| Compound | Space group | System | lab value | Theory | Remark | Result |
|---|---|---|---|---|---|---|
| SnO | Pmn21 | - | SnO (romarchite, P4/nmm): density 6.398 g/cm³ (X-ray density) | PBE+D3(BJ) | - | a 3.351 angstrom; cell parameter along the b axis 5.722 angstrom; cell parameter along the c axis 3.867 angstrom; calculated density 6.034 g/cm³; average nearest-neighbor distance ⟨dNN⟩ 2.153 angstrom; minimum distance from O to its nearest neighbors 2.153 angstrom |
| SnGeSi2O8 | C2 | - | - | r²SCAN | - | a 7.113 angstrom; cell parameter along the b axis 7.090 angstrom; cell parameter along the c axis 7.183 angstrom; calculated density 3.442 g/cm³; average nearest-neighbor distance ⟨dNN⟩ 1.660 angstrom; angle between the a and c axes of the conventional cell 90.11 deg |
| Ba₂CuO₂Te | P4/mmm | +0.5% uniaxial strain along [001] | - | GGA-PBE | - | a 4.146 angstrom; cell parameter along the c axis 8.031 angstrom; calculated density 5.989 g/cm³; average nearest-neighbor distance ⟨dNN⟩ 2.565 angstrom; minimum distance from Ba to its nearest neighbors 2.754 angstrom; distance from Ba to its farthest first-shell neighbor 2.754 angstrom |
| GeSi₂C₂Sn | P3m1 | - | - | GGA-PBEsol | - | a 3.488 angstrom; cell parameter along the c axis 8.743 angstrom; calculated density 4.894 g/cm³; average nearest-neighbor distance ⟨dNN⟩ 1.992 angstrom; minimum distance from Si to its nearest neighbors 1.861 angstrom; distance from Si to its farthest first-shell neighbor 2.088 angstrom |
| LiCu₃ | I4/mmm | - | - | r²SCAN | - | a 3.587 angstrom; cell parameter along the c axis 7.217 angstrom; calculated density 7.066 g/cm³; average nearest-neighbor distance ⟨dNN⟩ 2.537 angstrom |
| Ge4SSe3 | Pm | -0.5% uniaxial strain along [001] | - | rev-vdW-DF2 | - | a 4.379 angstrom; cell parameter along the b axis 3.838 angstrom; cell parameter along the c axis 10.83 angstrom; calculated density 5.106 g/cm³; average nearest-neighbor distance ⟨dNN⟩ 2.542 angstrom; minimum distance from Se to its nearest neighbors 2.584 angstrom |
| AlInGa₂Zn₂O₈ | Pm | - | - | GGA-PBEsol | - | a 5.602 angstrom; cell parameter along the b axis 3.208 angstrom; cell parameter along the c axis 8.733 angstrom; calculated density 5.841 g/cm³; average nearest-neighbor distance ⟨dNN⟩ 1.940 angstrom; angle between the a and c axes of the conventional cell 102.0 deg |
| Al₂ZrO₅ | Cmcm | +2% biaxial strain in the (001) plane | - | r²SCAN | - | a 3.705 angstrom; cell parameter along the b axis 9.726 angstrom; cell parameter along the c axis 10.08 angstrom; calculated density 4.117 g/cm³; average nearest-neighbor distance ⟨dNN⟩ 1.906 angstrom; minimum distance from Al to its nearest neighbors 1.835 angstrom |
| SnGe5N8 | R-3m | - | - | LDA | - | a 5.867 angstrom; cell parameter along the c axis 14.49 angstrom; calculated density 6.848 g/cm³; average nearest-neighbor distance ⟨dNN⟩ 1.932 angstrom; minimum distance from Sn to its nearest neighbors 2.089 angstrom; distance from Sn to its farthest first-shell neighbor 2.089 angstrom |
| Li₂NbAsO₆ | R3 | - | - | GGA-PBEsol | - | a 5.050 angstrom; cell parameter along the c axis 13.97 angstrom; calculated density 4.483 g/cm³; average nearest-neighbor distance ⟨dNN⟩ 1.905 angstrom; minimum distance from Nb to its nearest neighbors 1.914 angstrom; distance from Nb to its farthest first-shell neighbor 2.082 angstrom |
| MgZrTiO₅ | Amm2 | - | - | r²SCAN | - | a 10.23 angstrom; cell parameter along the b axis 3.871 angstrom; cell parameter along the c axis 10.06 angstrom; calculated density 4.061 g/cm³; average nearest-neighbor distance ⟨dNN⟩ 1.962 angstrom; minimum distance from Ti to its nearest neighbors 1.808 angstrom |
| Hf₄Co₇Ge₆ | Im3̄m | - | - | GGA-PBEsol | - | a 7.747 angstrom; calculated density 11.16 g/cm³; average nearest-neighbor distance ⟨dNN⟩ 2.481 angstrom; minimum distance from Co to its nearest neighbors 2.397 angstrom; distance from Co to its farthest first-shell neighbor 2.461 angstrom |
| AgCrP₂Se₆ | - | freestanding sheet | - | GGA-PBEsol | - | a 6.264 angstrom; average nearest-neighbor distance ⟨dNN⟩ 2.309 angstrom; vertical distance between the top and bottom atoms 3.359 angstrom; minimum distance from Cr to its nearest neighbors 2.518 angstrom; distance from Cr to its farthest first-shell neighbor 2.518 angstrom |
| Hf2SnGeO8 | Immm | - | - | GGA-PBEsol | - | a 6.248 angstrom; cell parameter along the b axis 6.668 angstrom; cell parameter along the c axis 6.714 angstrom; calculated density 8.028 g/cm³; average nearest-neighbor distance ⟨dNN⟩ 1.974 angstrom; minimum distance from Sn to its nearest neighbors 2.016 angstrom |
| WMoCo₆ | P6̄m2 | - | - | GGA-PBEsol | - | a 5.040 angstrom; cell parameter along the c axis 4.035 angstrom; calculated density 11.85 g/cm³; average nearest-neighbor distance ⟨dNN⟩ 2.462 angstrom; minimum distance from W to its nearest neighbors 2.515 angstrom; distance from W to its farthest first-shell neighbor 2.520 angstrom |
| CaCdHg₆S₈ | P4̄2m | at 4 GPa | - | GGA-PBE | - | a 5.887 angstrom; cell parameter along the c axis 11.81 angstrom; calculated density 6.545 g/cm³; average nearest-neighbor distance ⟨dNN⟩ 2.539 angstrom; minimum distance from Ca to its nearest neighbors 2.653 angstrom; distance from Ca to its farthest first-shell neighbor 2.653 angstrom |
| Cs | Fm-3m | - | - | r²SCAN | doubtful | a 7.890 angstrom; minimum pair distance r_min around Cs sites 5.579 angstrom |
| ScNiBO₄ | Pmc2₁ | - | - | PBE+U | - | a 3.240 angstrom; cell parameter along the b axis 9.562 angstrom; cell parameter along the c axis 9.414 angstrom |
| Tl₄PbTe₃ | I4/mcm | - | a = 8.856 Å (tetragonal), density 9.07 g/cm³ (tetragonal, experimental density) | r²SCAN | - | a 8.961 angstrom; cell parameter along the c axis 13.31 angstrom; calculated density 8.747 g/cm³; average nearest-neighbor distance ⟨dNN⟩ 3.224 angstrom |
| SnGeSSe | R3m | - | - | GGA-PBEsol | - | a 3.980 angstrom; cell parameter along the c axis 19.93 angstrom; calculated density 5.511 g/cm³; average nearest-neighbor distance ⟨dNN⟩ 2.728 angstrom |
| VMo3Ge4Si4 | Imm2 | - | - | GGA-PBE | - | a 4.607 angstrom; cell parameter along the b axis 9.216 angstrom; cell parameter along the c axis 8.080 angstrom; calculated density 7.180 g/cm³; average nearest-neighbor distance ⟨dNN⟩ 2.622 angstrom |
| Ti₂TaNbAl₁₂ | Pmmm | - | - | r²SCAN | - | a 3.824 angstrom; cell parameter along the b axis 7.647 angstrom; cell parameter along the c axis 8.565 angstrom; calculated density 4.598 g/cm³; average nearest-neighbor distance ⟨dNN⟩ 2.703 angstrom; minimum distance from Al to its nearest neighbors 2.700 angstrom |
| NbW3S8 | P-6m2 | -2% biaxial strain in the (0001) plane | - | PBE+D3(BJ) | - | a 3.124 angstrom; cell parameter along the c axis 24.22 angstrom; calculated density 7.305 g/cm³; average nearest-neighbor distance ⟨dNN⟩ 2.408 angstrom; minimum distance from Nb to its nearest neighbors 2.430 angstrom; distance from Nb to its farthest first-shell neighbor 2.430 angstrom |
| Al₄P₂AsSb | Pmm2 | -1.5% uniaxial strain along [001] | - | GGA-PBEsol | - | a 4.046 angstrom; cell parameter along the b axis 8.102 angstrom; cell parameter along the c axis 5.597 angstrom; calculated density 3.318 g/cm³; average nearest-neighbor distance ⟨dNN⟩ 2.431 angstrom; minimum distance from Al to its nearest neighbors 2.401 angstrom |